{"formula": "La2TcPt3Si4", "sg": "P-4m2", "xc": "DFT-r2SCAN", "mean interband ε2 from 800 to 2500 nm": 30}
{"formula": "LuCuSn", "sg": "P63mc", "xc": "DFT-r2SCAN", "mean interband ε2 from 800 to 2500 nm": 10}
{"formula": "Ce4AmN5", "sg": "I4/mmm", "xc": "DFT-r2SCAN", "mean interband ε2 from 800 to 2500 nm": 13}
{"formula": "YHfCu2", "sg": "P4/mmm", "xc": "DFT-r2SCAN", "mean interband ε2 from 800 to 2500 nm": 29}
{"formula": "ZrPd5Ga2", "sg": "I4/mmm", "xc": "DFT-r2SCAN", "mean interband ε2 from 800 to 2500 nm": 26}
{"formula": "La2Cu3GaGe4", "sg": "P-4m2", "xc": "DFT-r2SCAN", "mean interband ε2 from 800 to 2500 nm": 37}
{"formula": "Y2Fe5C4", "sg": "Fmmm", "xc": "DFT-r2SCAN", "mean interband ε2 from 800 to 2500 nm": 27}
{"formula": "Y4AsP2S", "sg": "P2/m", "xc": "DFT-r2SCAN", "mean interband ε2 from 800 to 2500 nm": 0.74}